Formula & Space group & System & Method & Remark & Result \\
\hline
Ni₃Pd & P6̄m2 & - & EAM (force field) & without LO-TO splitting & top zone-centre optical mode 287 cm^-1 \\
Pb₂TiAsO₆ & Fm3̄m & under 4 GPa pressure & LAK & - & V/N 12.3 Å³ per atom \\
InOF & Fddd & +4.5% shear strain between [100] and [010] & PET-OMat-S (machine-learned potential) & - & frequency of the lowest Γ-point optical mode (negative values denote imaginary frequencies) -31.64 cm^-1 \\
W₆Cr₇ & R3̄m & under biaxial strain of +1.5% in the (0001) plane, other dimensions fixed & PBE & - & average nearest-neighbor distance 2.550 angstrom; shortest Cr–neighbor distance in the first coordination shell 2.429 angstrom; maximum first-shell bond length around chromium 2.898 angstrom \\